Simulation summary

## In1 N3 Sc1 Y1 in P4/nmm, Va_N[0] defect (next to 1 In and 5 Y), supercell of 48 atoms
r²SCAN+D3(BJ)-ATM results
remark: doubtful: the moment doesn't fit the electron count, so bands are partly filled on this k-mesh
total spin moment ms of the cell: 0.556 Bohr magnetons
highest spin moment of any atom: 0.027 Bohr magnetons

## Cl2 F2 Pd1 Rb2 in Pmm2, Ba_Rb defect (site 2 of 2), substitution level 1/8
GGA-PBEsol results
remark: doubtful: the moment doesn't fit the electron count, so bands are partly filled on this k-mesh
total spin moment ms of the cell: 0.804 Bohr magnetons
highest spin moment of any atom: 0.122 Bohr magnetons

## AlN (aluminum nitride) in F4̄3m, Te_Al defect, substitution level 1/27
TM results
remark: doubtful
total spin moment ms of the cell: 0.331 Bohr magnetons
highest spin moment of any atom: 0.045 Bohr magnetons

## Br3 In1 Tl1 in R3, Cd_In defect (site 2 of 2), substitution level 1/6
GGA-PBEsol results
remark: doubtful: the moment doesn't fit the electron count, so bands are partly filled on this k-mesh
total spin moment ms of the cell: 0.556 Bohr magnetons
highest spin moment of any atom: 0.117 Bohr magnetons

## Ba4Ta2O9 in P63/m, Cd substituting for Ta, 1 in 4
r²SCAN results
total spin moment ms of the cell: 3 Bohr magnetons
highest spin moment of any atom: 0.613 Bohr magnetons

## Ga1 Ge1 Na1 O4 in I4̄, N_O defect, substitution level 1/20
r²SCAN results
total spin moment ms of the cell: 1 Bohr magnetons
highest spin moment of any atom: 0.693 Bohr magnetons

## Al1 In1 Mg1 O4 in Cm, Si_Al defect (4-fold site), substitution level 1/4
GGA-PBEsol results
remark: doubtful
total spin moment ms of the cell: 0.124 Bohr magnetons
highest spin moment of any atom: 0.013 Bohr magnetons

## Cd5 Mg3 S8 in R3m, Va_Mg[0] defect (site 2 of 3), supercell of 48 atoms
LDA results
remark: doubtful: the moment doesn't fit the electron count, so bands are partly filled on this k-mesh
total spin moment ms of the cell: 1.607 Bohr magnetons
highest spin moment of any atom: 0.228 Bohr magnetons